DFT results

reaction Ir(acac)3(g) + 57/4 O2(g) → Ir(s) + 9 CO2(g) + 6 CO(g) + 21/2 H2O(g), acac: acetylacetonate | ωB97M(2) with measured sublimation enthalpies (remark: the same calculation in ωB97M-V missed its lab check) | reaction enthalpy at 298 K: -56.98 eV
Si-doped zinc-blende AlN (12.5% of cation sites) with 4.17% compensating cation vacancies, zero stress, one Al40Si6N48 special quasirandom structure (SQS) | DFT (PBEsol) (remark: not checked against measurements) | relative energy with respect to the wurtzite phase: 47.1 meV per formula unit
CH3C(C)C(C)CH* dissociation into CH3CC* and CHCC* on Ru(10-11) | optB88-vdW//rev-vdW-DF2 (remark: not checked against measurements) | reaction energy E_rxn, non-interacting separate adsorbates: -0.39 eV
heavily doped β-Ga2O3 (C2/m) in which H occupies 1.11% of the O positions (N_H = 6.3×10²⁰ cm⁻³), periodically repeated neutral dopants, site with 3 Ga neighbors (1 tetrahedrally coordinated), r2SCAN lattice constants of the pristine host, site symmetry m, no SOC | DFT (r2SCAN) (remark: not checked against measurements; another form is close in energy, and other methods may prefer it) | Fermi level relative to the conduction band minimum in the rigid-band model of the undoped host with the same number of electrons: 0.838 eV | D(EF) for rigid bands of the pure host at matched electron density: 1.4e+21 per eV per cm³
W_Hf defect in a free-standing 1T-HfSe2 monolayer | rev-vdW-DF2 (remark: a lower bound, as the guest's own compounds aren't counted; not checked against measurements) | formation energy of the neutral defect under Hf-rich conditions, with μ_W referenced to bcc W: 4.06 eV | formation energy of the neutral defect under Se-rich conditions, with μ_W referenced to bcc W: 0.24 eV
F-terminated m-HfO2(-111) (18.3 F nm⁻²), reaction Hf(dmae)* + 3 F* → Hf vacancy + HfF3(dmae)(g) (dmae = 2-dimethylaminoethoxide) at a top Hf atom (originally bonded to already come out onto the surface, 6.3 Å from its site, and has 6 F), with surface reconstruction, 1.31 nm² surface cell | r2SCAN+rVV10 (remark: not checked against measurements; the surface has many rebuilt forms, and lower ones may exist; the surface is metastable, as it has a lower form) | E_des of the etch product: 3.35 eV
gas-phase dissociative ionization e⁻ + Sb(SiMe3) → Sb⁺ + SiMe3 + 2 e⁻ | CCSD(T)//ωB97X-D3(BJ) (remark: not checked against measurements; an atom's spin-orbit lowering may be too small) | Eth (thermochemical, 0 K): 10.91 eV
gas-phase dissociation TiCpH → TiH + Cp | PBE0-D3(BJ)//ωB97X-D3(BJ) (remark: not checked against measurements) | bond dissociation energy (BDE) at 0 K: 4.26 eV
RhSi (Pnma), free-standing 0.75 nm diameter [010] nanowire, 10 atoms per repeat, as Rh5Si5, 300 K, current along the wire | RPBE on rescaled r2SCAN geometries (remark: not checked against measurements; functionals differ widely on its moments; its moments gain little, and may vanish with more k-points) | ballistic-limit conductance (chemical potential shift Δμ = -0.2 eV): 2.88 G₀ | ballistic-limit conductance (chemical potential shift Δμ = -0.1 eV): 2.73 G₀ | ballistic-limit conductance (chemical potential shift Δμ = +0.1 eV): 3.72 G₀ | ballistic-limit conductance (chemical potential shift Δμ = +0.2 eV): 3.79 G₀
reaction PbF3(g) + e⁻ → PbF2⁻(g) + F(g) | B2GP-PLYP-D3(BJ)//ωB97X-D3(BJ) (remark: not checked against measurements) | Eth (thermochemical, 0 K): 0.03 eV
reaction SiHOC(CH3)(CHC(CH3)(O))* → acac* + SiH* on Ni/Si-terminated NiSi(010) (axes b < a < c), acac: acetylacetonate | RPBE//rev-vdW-DF2 (remark: not checked against measurements) | reaction energy E_rxn, non-interacting separate adsorbates: -0.67 eV
4H-SiC (P63mc), vacancy of Si next to a vacancy of Si, on the hexagonal site of Si and the quasi-cubic site of Si, net spin 6 μB at charge -2 and 5 μB at charge -3, in a metastable form at charge -2 and -3 | hybrid DFT (HSE06) (remark: the same atoms are lower as another defect; the pair isn't bound at some charges) | (2-/3-) defect level above the top of the valence band: 2.67 eV | (2-/3-) defect level below the bottom of the conduction band: 0.47 eV
amorphous SiO2 surface with a coverage of 4.1 OH/nm², etch step (*O)3Si(OH) + H2O(g) + H2O(g) → (*O)2Si(OH)2 + *OH + H2O(g) (H2O breaking the Si-O back bond, with a second H2O as the proton's relay), Si site with initial Si-O bond lengths of 1.60, 1.63, 1.64 and 1.64 Å, cleavage of the 1.64 Å bond, 1.45 nm² surface cell | HSE06-D3(BJ)//r2SCAN+rVV10 with a CCSD(T) cluster correction (remark: r2SCAN+rVV10 missed its lab check on barriers; a higher saddle may lie on the way; one patch of a glass that a learned potential made; one site of one small amorphous model; the surface is metastable, as it has a lower form) | reaction barrier measured from the adsorbed initial state: 1.68 eV | transition-state energy relative to the separated reactants: 0.39 eV | energy barrier for the back reaction from the adsorbed product complex: 1.16 eV
O_i in a-InGaZnO4 (quench rate 270 K/ps), at a site where it rests at charge 0 as a peroxide ion, with O bonded to Zn at 2.00 Å, In at 2.09 Å, and O bonded to In at 2.12 Å, Zn at 2.27 Å, Zn at 2.32 Å, Fermi level at the conduction band minimum, against ½O2 | DD-PBE0 (remark: a learned potential made the glass; not checked against measurements, and a related check on crystals missed; one site in one model; includes a lasting rearrangement of the glass) | formation energy of the defect in the -2 charge state: -2.25 eV
gaseous Sc(SiH3)3, name: tris(silyl)scandium | ωB97M-V//ωB97X-D3(BJ) | Sc 3d character of the excess-electron orbital in the relaxed anion: 68 % | Sc 4s character of the excess-electron orbital in the relaxed anion: 12 % | excess-electron orbital weight outside the occupied free-atom shells (relaxed anion): 20 % | root-mean-square (RMS) radius of the orbital occupied by the extra electron in the geometry-optimized anion: 1.4 Å
amorphous phase of In-Ga-Zn-O with 4:2:3 cation stoichiometry, Ga atom (bonded to 4 O at 1.79 to 1.88 Å), melt-quench model no. 2, without defects | LAK on r2SCAN geometries (remark: such values missed their lab check; a learned potential made the glass) | ⁷¹Ga QCC (C_Q): -19.0 MHz
reaction Al(C2H5)(acac)* → Al(C2H5)* + acac* on Al-terminated θ-CuAl2(001), acac: acetylacetonate | harmonic transition-state theory on rev-vdW-DF2 (remark: this method missed its lab check on barriers; the surface itself rearranges; DFT didn't follow the whole path) | log10(k_rev/s⁻¹) at 300 °C, per site at unit coverages: 8.7
hydroxylated anatase TiO2(001), with 4.7 terminal OH per nm², Ti atom (in C4H12N2Ti; bonded to 2 N, and to 3 O of the surface) of the adsorbed product of the step O-H* + O-Ti(NMe2)3* → (O)2Ti(NMe2)2* + HNMe2 (earlier: Ti(NMe2)4 binds at O-H and loses NMe2 as HNMe2), coverage 0.78 per nm² | r2SCAN ΔSCF on r2SCAN+rVV10 geometries (remark: its lab check passed, but had no case like this; the real surface's full reconstruction is left out; the product may have lower forms; less sure for a transition metal in a compound) | titanium 2p3/2 core-electron binding energy shift (ΔCEBE) from the same level in the substrate: -1.16 eV | initial-state contribution to the Ti 2p3/2 core-level shift relative to the substrate peak: -1.16 eV | final-state term of ΔEB(Ti 2p3/2) relative to the substrate peak: 0.00 eV
calcium monosilicide (No. 63), Si_i | r2SCAN + transition-state theory with r2SCAN vibrations (remark: this method missed its lab check on diffusion in compounds; a lower path may exist; uses lower magnetic states in which it wasn't relaxed) | base-10 logarithm of the a-axis defect diffusivity in cm²/s at 300 °C: -8.4
conversion of adsorbed CH3CCCCH2 and adsorbed oxygen into adsorbed CH3CCCCH and adsorbed OH on Mo(110) | harmonic transition-state theory on optB88-vdW//rev-vdW-DF2 (remark: the same calculation in rev-vdW-DF2 missed its lab check on barriers) | base-10 logarithm of the per-site forward rate constant in s⁻¹ at 200 °C and unit coverages: -0.3 | base-10 logarithm of the per-site forward rate constant in s⁻¹ at 300 °C and unit coverages: 2.0 | base-10 logarithm of the per-site forward rate constant in s⁻¹ at 400 °C and unit coverages: 3.7 | log10(k_rev/s⁻¹) at 300 °C, per site at unit coverages: 6.4
germanium, Mn_i, lowest-energy structure taken separately for each charge | DFT (r2SCAN) | triply degenerate eigenvalue of the elastic dipole tensor (q = +2, EF = Ev, > 0 for dilatation of the crystal): 7.3 eV
Sr5Ti4O13 member of the Ruddlesden-Popper homologous series, (001) film at -2% biaxial strain, space group Ccce, the ideal Ruddlesden-Popper cell's axes a ≤ b | DFT (PBEsol) (remark: the same calculation in r2SCAN+rVV10 missed its lab check; r2SCAN+rVV10 missed a lab check of how strain shifts anatase's soft mode) | soft phonon frequency for polarization along a: 124 1/cm | b-axis soft-mode frequency: 124 1/cm | soft phonon frequency for polarization along c: 89 1/cm | fractional soft-mode contribution to ε_ion along a: 0.28 | Δε_soft/ε_ion along b: 0.28 | ratio of the soft-mode dielectric strength to the ionic permittivity along c: 0.11
Li adatom on free-standing monolayer 2H-WSe2 | hybrid DFT (HSE06) (remark: depends on the cell's size; such values missed their lab check) | (+/0) defect level above the top of the valence band: 1.58 eV | (+/0) defect level below the bottom of the conduction band: 0.49 eV | ε(+1/0) vs. vacuum: -3.89 eV | (0/-) defect level above the top of the valence band: 2.29 eV | (0/-) defect level below the bottom of the conduction band: -0.21 eV | ε(0/-1) vs. vacuum: -3.19 eV
the fcc Rh(111) / 1 atomic plane of hcp Ru(0001) / fcc Rh(111) junction, listed from the bottom up, strained by up to 0.4%, close-packed rows parallel, the two leads twinned | PBEsol + Landauer transport (remark: the same calculation in r2SCAN missed its lab check on sharp joins of pure metals; an idealized interface) | resistance-area product: 0.245 fΩ m² | average electron reflection coefficient: 35.1 % | specific Landauer conductance (per unit area): 1.431 ×10¹⁵ S/m²